{"formula": "KZnSb(11-20) surface", "sg": "P-6m2", "case": "11.2-Å-thick slab", "xc": "HSE", "ionization potential [eV]": 3.98}
{"formula": "Mn3Rh2Pt(10-10) surface", "sg": "P-3m1", "case": "7.4-Å-thick slab", "xc": "r²SCAN", "surface energy [J/m2]": 2.18}
{"formula": "YAl2In3Te6", "sg": "C2/m", "xc": "LAK", "remark": "doubtful: it includes the strain energy of another functional's geometry", "formation energy [eV/atom]": -0.50}
{"formula": "delafossite LaCuO2", "sg": "R-3m", "case": "Be_Cu defect, dopant: Be, 25%", "xc": "r²SCAN", "lattice constant a [Å]": 3.900, "lattice constant c [Å]": 16.24, "mean distance from the doped site to its 2 nearest neighbours [Å]": 1.460, "change in volume per atom [%]": -1.470}
{"formula": "NbIr", "sg": "P4/mmm", "xc": "TM", "density of states within about 0.4 eV of the Fermi level [states/eV per atom]": 0.847}
{"formula": "Ca3Pt7Zn2", "sg": "C2/m", "case": "Ag_Zn defect, 1 in every 6 substituted", "xc": "r²SCAN", "lattice constant a [Å]": 9.447, "lattice constant b [Å]": 5.453, "lattice constant c [Å]": 9.071, "mean distance from the doped site to its 6 nearest neighbours [Å]": 2.691, "change in volume per atom [%]": 0.680}
{"formula": "Hf2VS4Se2", "sg": "P-3m1", "case": "neutral Hf_V defect, 36 atoms per supercell", "xc": "HSE06+D3(BJ)", "density of states within about 0.4 eV of the Fermi level [states/eV per atom]": 0.092, "spin polarisation near the Fermi level [%]": 42.81, "net spin moment of the cell [μB]": 3.567, "largest spin moment on one atom [μB]": 1.618}
{"formula": "SnGe5S4Se8", "case": "sheet", "xc": "HSE", "remark": "doubtful: it includes the strain energy of another functional's geometry", "energy of mixing from Sn3S2Se4 and Ge3S2Se4 as such sheets [meV/atom]": -10.71}